First-principles data

Bi2O3 (space group P-421c)
functional: r2SCANh
static ε_r: 36.6
measured: Bi2O3 (P21/c): static permittivity = 18.2 (298 K, at 2 MHz)

beta-tantalum oxynitride (space group No. 14)
functional: hybrid DFT (HSE06)
static ε_r: 23.5

Zn2SiS4 (space group No. 121)
functional: B3LYP
static ε_r: 8.2

potassium metaarsenate (space group No. 2)
functional: DFT (r2SCAN)
static ε_r: 5.9

pseudowollastonite-type barium germanate
functional: r2SCANh
static ε_r: 8.1

Na5AlO4 (space group Pbca)
functional: r2SCAN0
static ε_r: 7.7

In4SnSe4 (space group Pa-3)
functional: r2SCAN+rVV10
static ε_r: 13.2

B2 calcium telluride
functional: PBE0
static ε_r: 40.5

Ba5As2O2 (space group No. 123)
functional: DFT (r2SCAN)
static ε_r: 46.6

AlGaO3 (space group No. 33)
functional: r2SCAN+rVV10
static ε_r: 12.9

sillenite TiBi12O20
functional: r2SCANh
static ε_r: 43.1
measured: static permittivity = 48 (sillenite)

chalcopyrite cadmium germanium phosphide
functional: HSEsol
static ε_r: 12.0
measured: static permittivity = 12.02 (chalcopyrite)

Al2TeS2 (space group No. 109)
functional: r2SCAN+rVV10
static ε_r: 7.5

SiN2 (space group No. 205)
functional: DFT (r2SCAN)
static ε_r: 10.7

Ca4Ta2O9 (space group P-3c1)
functional: DFT (r2SCAN)
static ε_r: 12.5
measured: Ca4Ta2O9 (phase not stated): static permittivity = 22 (ceramic, at microwave frequency)

CdCu2SiTeSe3 (space group No. 8)
functional: DFT (r2SCAN)
static ε_r: 11.7